According to GGA-PBE, CuAlO₂ (cuprous aluminate) (P3m1) has a lowest optical phonon at the zone centre (negative if imaginary) of 47.99 cm⁻¹.